Simulation summary

GaN(10-10), with one NH2 on each top Ga and one H on each top N, recoil ejection of Ga(NH2) from the surface, kick along the outward normal to the group Ga(NH2) as a whole, which has 3 Ga-N bonds to the surface and whose Ga lies 2.47 Å below the highest atom, 0.99 nm² cell at 0 K
functional: r²SCAN
average Ga-N bond length to the surface before the kick: 1.96 angstrom
intragroup Ga-N bond length before the kick: 1.89 angstrom
average length of the N-H bonds within the group before the kick: 1.02 angstrom
total Bader charge of the group before recoil: 1.06 e
QTAIM charge of the kicked Ga atom prior to the kick: 1.63 e
avg. Bader charge (bonded N neighbors, pre-kick): -1.58 e